Computed values

* a single Pd adatom on α-cristobalite SiO2(101) with 2.4 OSiMe3 and 2.4 OH per nm², unreacted with the surface: r2SCAN+rVV10 (remark: this method missed its lab check; may include a change of the surface itself; an atom lies within the surface; rests on an intact structure that is metastable against reacting with the surface) binding energy against the free atom (positive if bound) 1.89 eV
* single Cu adatom on hydroxylated monoclinic HfO2(-111), with 2.3 terminal OH and 2.3 bridging OH per nm², no reaction with the surface: PBEsol (remark: the same calculation in r2SCAN+rVV10 missed its lab check) binding energy against the free atom (positive if bound) 1.36 eV
* a single Mn adatom on monolayer MoTe2, unreacted with the surface: rev-vdW-DF2 (remark: the same calculation in r2SCAN+rVV10 missed its lab check; an atom lies within the surface) binding energy against the free atom (positive if bound) 2.84 eV
* single Mg atom adsorbed on Mo(110) precovered with a (2×1) half monolayer of O in threefold hollows, surface reaction allowed: r2SCAN+rVV10 (remark: this method missed its lab check; it reacts with the surface, and a lower structure may well be missing) binding energy against the free atom (positive if bound) 2.20 eV